DFT results

the reaction Ru(dmbd)(CO)3* + O* → Ru(CH3C(CH)C(CH2)CH3)(CO)3* + OH* on Ru(10-15), dmbd: 2,3-dimethylbutadiene by rev-vdW-DF2 (remark: this method puts whole depositions too far uphill) => reaction energy with each species adsorbed separately -1.06 eV